## C4H4I2HgN2 [C2/c]
HSE06+D3(BJ) results
remark: without LO-TO splitting
highest Γ-point phonon frequency: 3233 cm⁻¹

## ordered Hf0.5Zr0.5Zn6In [I4/mmm]
PBEsol results
remark: without LO-TO splitting
highest Γ-point phonon frequency: 221 cm⁻¹

## TiVCo4 [F-43m]
r2SCAN-L results
density of electronic states g(E) within roughly 0.2 eV on either side of the Fermi level: 1.237 states/eV per atom
spin polarization near E_F: 9.39 %
maximum site-projected spin moment: 1.357 Bohr magnetons

## GaAl2As3 [P3m1], biaxially strained by +3.6% in the (0001) plane
MGGAC results
directionally averaged hole effective mass (harmonic mean): 0.294 mₑ

## Bi2LaAlO6 [R3]
HSE06 results
formation energy from the elements: -2.1 eV/atom

## MnFe8Ni3 [Pmmm]
r2SCAN results
magnetization M: 2.4 μ_B/atom

## Pt3HgIn2 [P4/mmm]
r2SCAN results
remark: doubtful: the cell is unstable against strain in DFT
single-crystal elastic constant C11: 123.2 GPa
single-crystal elastic constant C12: 188.7 GPa
single-crystal elastic constant C13: 151.9 GPa
single-crystal elastic constant C33: 169.5 GPa
single-crystal elastic constant C44: 35.99 GPa

## ordered In0.25Sc0.75N [R3m], biaxially strained by +3.6% in the (0001) plane
r2SCAN results
V/N: 15 Å³ per atom